{"compound": "monoclinic ZrO2", "space_group": "P21/c", "system": "Ni on Zr's site, charge +1, spin 1/2, about C1 symmetry, nucleus: Ni with 6 O at 1.84 to 2.05 Å, part of the defect, 1.93 Å from the atom with the most spin", "method": "DD-PBE0 on HSE06 geometries", "remark": "transition-metal guests' couplings missed their lab check; a lower, rearranged state exists; much of the isotropic part may be the PAW potential's error; the orbital term is left out, and may be large", "isotropic component of the nickel-61 hyperfine tensor [MHz]": 17.2}